{"formula": "reaction Mo((CH3)3CN)2(N(CH3)2)(NH2)* → Mo((CH3)3CN)2(NH2)* + N(CH3)2* on Mo/N-terminated β-Mo2N(001)", "xc": "harmonic transition-state theory on r2SCAN+rVV10//rev-vdW-DF2", "remark": "the same calculation in rev-vdW-DF2 missed its lab check on barriers; the program warned about an electronic state", "log10 of the forward rate constant in s⁻¹ (200 °C)": 0.1, "log10 of the forward rate constant in s⁻¹ (300 °C)": 2.5, "log10 of the forward rate constant in s⁻¹ (400 °C)": 4.2, "log10 of the backward rate constant in s⁻¹ (300 °C, per site at unit coverages)": 7.6}
{"formula": "dissociation of SiClI* into SiCl* and I* on Si-terminated hexagonal MoSi2(10-11)", "xc": "r2SCAN+rVV10//rev-vdW-DF2", "remark": "not checked against measurements; the surface itself rearranges", "reaction energy (each species adsorbed separately) [eV]": -0.67}
{"formula": "an extra Cu atom in amorphous Nb2O5", "case": "mean over cells' lowest sites", "xc": "DD-PBE0 on r2SCAN geometries", "remark": "not checked against measurements; a learned potential made the glass", "transition level above valence band (+2/+1) [eV]": 2.86}
{"formula": "W", "sg": "Im-3m", "case": "Cl on W's site", "xc": "PBEsol + defect scattering theory", "remark": "spin-orbit coupling would change it", "residual resistivity in the dilute limit [μΩ cm per at.%]": 9.82}
{"formula": "diamond cubic Si", "sg": "Fd-3m", "case": "Re on Si's site, charge -1, no free-carrier scattering, 1e20 defects/cm³", "xc": "r2SCAN + T-matrix and Boltzmann transport", "remark": "this method missed its lab check on dopants that give free carriers", "mean phonon-defect scattering rate (1 THz) [ns⁻¹]": 1.2, "mean phonon-defect scattering rate (1.5 THz) [ns⁻¹]": 10, "mean phonon-defect scattering rate (2 THz) [ns⁻¹]": 110, "mean phonon-defect scattering rate (3 THz) [ns⁻¹]": 150, "mean phonon-defect scattering rate (4 THz) [ns⁻¹]": 110, "mean phonon-defect scattering rate (6 THz) [ns⁻¹]": 91}
{"formula": "Ga(OH)3⁻(g) → Ga(OH)2(g) + OH⁻(g)", "xc": "ωB97M-V//ωB97X-D3(BJ)", "remark": "not checked against measurements", "dissociation energy at 0 K [eV]": 3.15}
{"formula": "a-Al2O3 (7.2 OH/nm²)", "case": "reaction OH* + HCOOH → O2CH* + H2O, surface cell area 1.11 nm², p = 10 Pa", "xc": "transition-state theory on rev-vdW-DF2//r2SCAN+rVV10", "remark": "not checked against measurements; one patch of a glass that a learned potential made; other bonds change too; the slab has a lower form; with estimated vibrations", "Arrhenius activation energy of desorption of the gaseous product (250 °C) [eV]": 0.95, "log10 of the rate constant of desorption of the gaseous product in s⁻¹ (250 °C)": 7.4}
{"formula": "a free-standing (100) film of 10 cation layers cut from α-PbO2-type (Pbcn) SnO2", "case": "indexed on a 4.7 × 5.7 × 5.2 Å cell, bare", "xc": "one-shot HSE06 on r2SCAN+rVV10 orbitals and geometries", "remark": "this method missed its lab check; the k-mesh can miss a band edge", "ionisation energy (from the bulk band edge, mean of both faces) [eV]": 9.74}
{"formula": "La substituting for Hf at the 180° domain wall on (010) in ferroelectric orthorhombic (Pca2_1) Hf0.5Zr0.5O2", "case": "with the tetragonal pattern kept and the polar layers in register, cations ordered in planes that alternate along c, at +1% biaxial strain across the polar axis, charge -1, defect at (0, 0, 0) of the non-polar parent's cell, one defect per 53 Å² of wall", "xc": "LDA on r2SCAN+rVV10 geometries", "remark": "not checked against measurements; uncorrected for its images' field, which can attract the wall", "binding energy to the wall (positive if they attract) [eV]": 0.193, "size of its energy difference between the two domains [eV]": 0.000}
{"formula": "Al substituting for Sc at the coincidence interface of Al3Sc(111) with Ru(0001)", "case": "one antisite atom per 0.87 nm², matched at 3:13 surface cells, rotated by 16.1°, Ru strained by 2.7% and 2.7%", "xc": "r²SCAN", "remark": "this method missed its lab check; an idealized interface, with no sites tried inside the Ru; the conductor would break within itself first", "Rice-Wang change in the work of separation per antisite atom (negative if embrittling) (antisite atom on the Al3Sc fracture surface) [eV]": 0.59, "change in the work of separation per area (antisite atom on the Al3Sc fracture surface) [J/m²]": 0.11}
{"formula": "SiH4 adsorbed on TiN(111) with O occupying all sites of the next N layer", "case": "intact molecule, surface coverage 1.08 nm^-2", "xc": "RPA@PBEsol//r2SCAN+rVV10", "remark": "not checked against measurements; an idealized termination", "adsorption energy (negative if bound) [eV]": -0.17}
{"formula": "Mo(110) + (2×1)-O(3-fold hollow) at θ = 1/2", "case": "RuO4 adsorbed, A = 1.12 nm² per cell", "xc": "RPBE//r2SCAN+rVV10", "remark": "not checked against measurements; includes a rearrangement of the surface; the adsorbed molecule has a nearly broken bond", "molecular adsorption energy (negative if bound) [eV]": -4.47}
{"formula": "V,N-codoped t-ZrO2 (P42/nmc) with 12.5% V on the cation sublattice and 6.25% N on the anion sublattice", "case": "zero stress, one Zr28V4O60N4 special quasirandom structure (SQS)", "xc": "r2SCAN+rVV10", "remark": "not checked against measurements; the tetragonal cell is distorted, and is tetragonal only on average", "shortest edge of the pseudocubic cell [Å]": 5.052, "middle edge of the pseudocubic cell [Å]": 5.062, "longest edge of the pseudocubic cell [Å]": 5.257}
{"formula": "decomposition of surface-bound CH2ICHO to surface-bound CH2ICH and oxygen adatom on Ru(0001)", "xc": "r2SCAN+rVV10//rev-vdW-DF2", "remark": "the same calculation in rev-vdW-DF2 missed its lab check; further bonds break past the saddle", "activation barrier from the adsorbed reactant [eV]": 1.61, "energy of the transition state relative to the gas-phase reactant [eV]": -0.87}
{"formula": "gas-phase reaction ZrBr3 → ZrBr2 + Br", "xc": "ωB97M-V//PBE0-D3(BJ) in PySCF", "remark": "not checked against measurements; a ground state's spin is unsure", "reaction enthalpy at 298 K [kJ/mol]": 434.4}
{"formula": "[CuF3(OH)]2− in water", "case": "square planar, doublet", "xc": "B3LYP-D4/C-PCM with no outer waters", "highest harmonic wavenumber [cm-1]": 3796}